First-principles data

low-density a-InGaZnO4 (ρ = 5.53 g/cm³), Zn atom (bonded to 4 O; 3.68 Å from the defect) at an O vacancy holding two H (charge +2; as one H on metal and a hydroxyl; the missing O was bonded to 2 In and 2 Zn; nearest metals In at 1.9 Å, In at 2.1 Å, Zn at 2.4 Å, Zn at 3.1 Å and Ga at 3.6 Å) by LAK on r2SCAN geometries (remark: such values missed their lab check; a learned potential made the glass) => ⁶⁷Zn C_Q 41.4 MHz
amorphous indium gallium zinc oxide with an atomic ratio of In:Ga:Zn = 5:1:6, Zn atom (bonded to 4 O; 1.91 Å from the defect) at an O vacancy (charge +2; the missing O was bonded to 2 In and 2 Zn; nearest metals Zn at 1.9 Å, In at 2.2 Å, In at 2.3 Å, Zn at 2.6 Å and Ga at 3.2 Å) by HSE06 on r2SCAN geometries (remark: such values missed their lab check; a learned potential made the glass) => ⁶⁷Zn C_Q 19.2 MHz
a-GaZnO (Ga:Zn = 1:5), Zn atom (bonded to 4 O; 3.09 Å from the defect) at interstitial H (charge -1; as a hydroxyl; nearest metals Zn at 2.2 Å, Ga at 2.3 Å, Zn at 2.5 Å, Zn at 2.6 Å and Zn at 2.7 Å) by HSE06 on r2SCAN geometries (remark: such values missed their lab check; a learned potential made the glass; metals trap two of the electrons, and in HSE06 such forms are almost never as stable as charge +1; includes a lasting rearrangement of the glass) => ⁶⁷Zn C_Q 13.3 MHz
amorphous indium gallium zinc oxide with an atomic ratio of In:Ga:Zn = 2:1:3, Zn atom (bonded to 4 O at 1.93 to 2.00 Å), undefected host, quenched structure no. 2 by r2SCAN meta-GGA (remark: such values missed their lab check; a learned potential made the glass) => ⁶⁷Zn C_Q 23.8 MHz, η (EFG) 0.43
amorphous indium gallium zinc oxide with an atomic ratio of In:Ga:Zn = 1:2:1, Zn atom (bonded to 4 O; 3.92 Å from the defect) at an O vacancy (charge 0; the missing O was bonded to 1 In, 2 Ga and 1 Zn; nearest metals In at 1.4 Å, Ga at 1.8 Å, Zn at 2.5 Å, Ga at 2.5 Å and Ga at 3.5 Å) by LAK on r2SCAN geometries (remark: such values missed their lab check; a learned potential made the glass) => ⁶⁷Zn C_Q -10.2 MHz
a-GaZnO (Ga:Zn = 1:2), Zn atom (bonded to 4 O at 1.98 to 2.22 Å), undefected host, quenched structure no. 1 by HSE06 on r2SCAN geometries (remark: such values missed their lab check; a learned potential made the glass) => ⁶⁷Zn C_Q 31.4 MHz
amorphous In-Zn oxide (In:Zn = 1:3), Zn atom (bonded to 4 O; 3.15 Å from the defect) at an O vacancy (charge 0; the missing O was bonded to 1 In and 3 Zn; nearest metals Zn at 1.7 Å, Zn at 1.9 Å, In at 2.2 Å, Zn at 2.4 Å and Zn at 3.1 Å) by LAK on r2SCAN geometries (remark: such values missed their lab check; a learned potential made the glass; it may ionize in a larger cell) => ⁶⁷Zn C_Q 20.3 MHz
a-GaZnO (Ga:Zn = 1:1), Zn atom (neighbours O at 1.90, 1.91, 1.91 and 2.35 Å; nearest metal Ga at 2.87 Å; 2.34 Å from the defect) at interstitial H (charge +1; as a hydroxyl; nearest metals Zn at 2.3 Å, Zn at 2.4 Å, Zn at 2.5 Å, Zn at 2.8 Å and Zn at 3.2 Å) by r2SCAN meta-GGA (remark: such values missed their lab check; a learned potential made the glass) => ⁶⁷Zn C_Q 42.0 MHz, η (EFG) 0.22
amorphous indium gallium zinc oxide with an atomic ratio of In:Ga:Zn = 4:1:1, Zn atom (bonded to 4 O; 3.50 Å from the defect) at interstitial H (charge -1; as a hydroxyl; nearest metals Ga at 2.5 Å, Zn at 2.7 Å, In at 2.7 Å, Zn at 3.1 Å and In at 3.2 Å) by HSE06 on r2SCAN geometries (remark: such values missed their lab check; a learned potential made the glass; it may ionize in a larger cell; metals trap two of the electrons, and in HSE06 such forms are almost never as stable as charge +1) => ⁶⁷Zn C_Q 34.3 MHz
amorphous indium gallium zinc oxide with an atomic ratio of In:Ga:Zn = 1:1:2, Zn atom (bonded to 4 O; 2.10 Å from the defect) at an O vacancy (charge +2; the missing O was bonded to 1 Ga and 2 Zn; nearest metals Zn at 1.9 Å, Zn at 2.1 Å, Ga at 2.6 Å, Ga at 3.1 Å and Zn at 3.2 Å) by HSE06 on r2SCAN geometries (remark: such values missed their lab check; a learned potential made the glass) => ⁶⁷Zn C_Q -22.2 MHz
a-GaZnO (Ga:Zn = 5:1), Zn atom (bonded to 4 O; to 5 O without the defect; 2.31 Å from the defect) at an O vacancy holding one H (charge +1; as H on metal; the missing O was bonded to 2 Ga and 2 Zn; nearest metals Ga at 1.9 Å, Zn at 2.0 Å, Zn at 2.3 Å, Ga at 2.4 Å and Ga at 3.2 Å) by LAK on r2SCAN geometries (remark: such values missed their lab check; a learned potential made the glass) => ⁶⁷Zn C_Q 14.0 MHz
amorphous indium gallium zinc oxide with an atomic ratio of In:Ga:Zn = 4:2:3, Zn atom (bonded to 4 O; 2.01 Å from the defect) at an O vacancy holding one H (charge +1; as H on metal; the missing O was bonded to 1 In, 1 Ga and 1 Zn; nearest metals Ga at 2.0 Å, Zn at 2.0 Å, In at 2.2 Å, In at 3.2 Å and In at 3.3 Å) by HSE06 on r2SCAN geometries (remark: such values missed their lab check; a learned potential made the glass; includes a lasting rearrangement of the glass) => ⁶⁷Zn C_Q 36.6 MHz
amorphous indium gallium zinc oxide with an atomic ratio of In:Ga:Zn = 1:3:2, Zn atom (bonded to 4 O at 1.95 to 2.02 Å), undefected host, quenched structure no. 5 by r2SCAN with semicore states (remark: such values missed their lab check; a learned potential made the glass) => ⁶⁷Zn C_Q 25.5 MHz
amorphous indium gallium zinc oxide with an atomic ratio of In:Ga:Zn = 3:1:2, Zn atom (neighbours O at 1.97, 1.99, 2.08 and 2.18 Å; H at 1.78 Å; nearest metal Zn at 2.82 Å; 1.78 Å from the defect) at interstitial H (charge -1; as H on metal; nearest metals Zn at 1.8 Å, In at 1.8 Å, Ga at 2.3 Å, Zn at 2.6 Å and In at 3.5 Å) by HSE06 on r2SCAN geometries (remark: such values missed their lab check; a learned potential made the glass; usually not the lowest form at this charge; the sign means little, as η is near 1) => ⁶⁷Zn C_Q 12.4 MHz, η (EFG) 0.93
a-InZnO (In:Zn = 1:2), Zn atom (bonded to 5 O; to 4 O without the defect; 3.31 Å from the defect) at an O vacancy (charge +2; the missing O was bonded to 1 In and 3 Zn; nearest metals Zn at 2.0 Å, Zn at 2.2 Å, In at 2.4 Å, Zn at 2.7 Å and Zn at 3.3 Å) by r2SCAN meta-GGA (remark: such values missed their lab check; a learned potential made the glass; includes a lasting rearrangement of the glass) => ⁶⁷Zn C_Q 19.9 MHz, η (EFG) 0.61
amorphous In-Ga-Zn oxide (In:Ga:Zn = 1:3:6), Zn atom (bonded to 4 O; 3.62 Å from the defect) at an O vacancy (charge 0; the missing O was bonded to 1 In and 2 Zn; nearest metals Zn at 1.6 Å, Zn at 1.7 Å, In at 1.9 Å, Zn at 3.0 Å and Zn at 3.0 Å) by LAK on r2SCAN geometries (remark: such values missed their lab check; a learned potential made the glass) => ⁶⁷Zn C_Q 25.1 MHz
a-InZnO (In:Zn = 1:1), Zn atom (bonded to 3 O; to 4 O without the defect; 1.73 Å from the defect) at an O vacancy (charge 0; the missing O was bonded to 1 In and 3 Zn; nearest metals In at 1.7 Å, Zn at 1.7 Å, Zn at 1.7 Å, Zn at 2.6 Å and Zn at 3.3 Å) by r2SCAN meta-GGA (remark: such values missed their lab check; a learned potential made the glass) => ⁶⁷Zn C_Q 19.6 MHz, η (EFG) 0.26
a-InZnO (In:Zn = 5:1), Zn atom (bonded to 4 O at 1.93 to 2.03 Å), undefected host, quenched structure no. 1 by LAK on r2SCAN geometries (remark: such values missed their lab check; a learned potential made the glass) => ⁶⁷Zn C_Q 22.1 MHz
amorphous indium gallium zinc oxide with an atomic ratio of In:Ga:Zn = 2:1:2, Zn atom (with a share of the trapped electrons; neighbours O at 1.94, 2.01 and 2.03 Å; nearest metal In at 2.53 Å; 4.33 Å from the defect) at interstitial H (charge -1; as a hydroxyl; nearest metals Zn at 2.6 Å, In at 2.7 Å, In at 2.7 Å, Zn at 2.9 Å and In at 2.9 Å) by LAK on r2SCAN geometries (remark: such values missed their lab check; a learned potential made the glass; it may ionize in a larger cell; metals trap two of the electrons, and in HSE06 such forms are almost never as stable as charge +1) => ⁶⁷Zn C_Q 16.3 MHz, η (EFG) 0.48
amorphous indium gallium zinc oxide with an atomic ratio of In:Ga:Zn = 5:1:3, Zn atom (bonded to 4 O; 3.84 Å from the defect) at interstitial H (charge +1; as a hydroxyl; nearest metals Zn at 2.3 Å, In at 2.6 Å, In at 2.7 Å, In at 2.8 Å and In at 2.9 Å) by r2SCAN meta-GGA (remark: such values missed their lab check; a learned potential made the glass; the sign means little, as η is near 1) => ⁶⁷Zn C_Q 23.1 MHz, η (EFG) 0.96
amorphous In-Ga-Zn oxide (In:Ga:Zn = 1:1:4), Zn atom (bonded to 4 O; 3.61 Å from the defect) at an O vacancy holding one H (charge -1; as H on metal; the missing O was bonded to 1 In and 3 Zn; nearest metals Zn at 1.6 Å, Zn at 1.8 Å, In at 2.0 Å, Zn at 2.1 Å and Zn at 3.5 Å) by HSE06 on r2SCAN geometries (remark: such values missed their lab check; a learned potential made the glass; it may ionize in a larger cell; metals trap two of the electrons, and in HSE06 such forms are almost never as stable as charge +1) => ⁶⁷Zn C_Q -33.5 MHz
a-InZnO (In:Zn = 1:5), Zn atom (bonded to 4 O at 1.92 to 2.12 Å) (the lower in coupling of 2 such), undefected host, quenched structure no. 1 by LAK on r2SCAN geometries (remark: such values missed their lab check; a learned potential made the glass; the sign means little, as η is near 1) => ⁶⁷Zn C_Q -19.1 MHz
amorphous In-Ga-Zn oxide (In:Ga:Zn = 3:1:1), Zn atom (bonded to 4 O; 3.85 Å from the defect) at interstitial H (charge -1; as H on metal; nearest metals In at 1.9 Å, In at 2.1 Å, In at 2.9 Å, In at 3.2 Å and In at 3.7 Å) by r2SCAN meta-GGA (remark: such values missed their lab check; a learned potential made the glass; usually not the lowest form at this charge; includes a lasting rearrangement of the glass; the sign means little, as η is near 1) => ⁶⁷Zn C_Q 8.2 MHz, η (EFG) 0.99